Formula; System; Functional; Result
gaseous InH2(NEt2)⁺; doublet, cation of: (diethylamido)dihydridoindium; ωB97X-D3(BJ); "In–H distance (center to ligand) 1.683 angstrom; interatomic distance d(In-N) 2.222 angstrom; H–In–H angle 148 degrees; bond angle ∠(H–In–N) 106 degrees"
gaseous InH3(py); py: pyridine; PBE0-D3(BJ); "r(In-H) between the central atom and the ligand 1.737 angstrom; r(In-N) between the central atom and the ligand 2.360 angstrom; IAO charge on the central In 0.40 e; atoms-in-molecules (AIM) charge of the central In atom 1.14 e"
gaseous InH2(NMe2); -; PBE0-D3(BJ); "r(In-H) between the central atom and the ligand 1.713 angstrom; r(In-N) between the central atom and the ligand 2.019 angstrom; IAO charge on the central In 0.67 e; atoms-in-molecules (AIM) charge of the central In atom 1.22 e"
gaseous [InH2I]2; -; PBE0-D3(BJ); "r(In-H) between the central atom and the ligand 1.703 angstrom; shortest In-I bond length (center to ligand) 2.896 angstrom; longest In-I bond length, centre to ligand 2.899 angstrom; IAO charge on the central In 0.46 e; atoms-in-molecules (AIM) charge of the central In atom 1.12 e; interatomic distance between the two central atoms 3.839 angstrom"
gaseous InH2(SMe)⁺; doublet, cation of: dihydrido(methanethiolato)indium; ωB97X-D3(BJ); "In–H distance (center to ligand) 1.672 angstrom; interatomic distance d(In-S) 2.635 angstrom; H–In–H angle 155 degrees; H-In-S bond angle (min.) 101 degrees; largest angle subtended at In by H and S 104 degrees"
gaseous InHMe2; -; PBE0-D3(BJ); "r(In-H) between the central atom and the ligand 1.738 angstrom; r(In-C) between the central atom and the ligand 2.158 angstrom; IAO charge on the central In 0.86 e; atoms-in-molecules (AIM) charge of the central In atom 1.19 e"
gaseous InH2(NMe2)⁺; doublet, cation of: (dimethylamido)dihydridoindium; ωB97X-D3(BJ); "In–H distance (center to ligand) 1.676 angstrom; interatomic distance d(In-N) 2.243 angstrom; H–In–H angle 154 degrees; bond angle ∠(H–In–N) 103 degrees"
gaseous InHBr2; name: dibromohydridoindium; ωB97X-D3(BJ); "interatomic distance d(In-H) 1.692 angstrom; In–Br distance (center to ligand) 2.435 angstrom; Br–In–Br angle 113 degrees; bond angle ∠(Br–In–H) 124 degrees"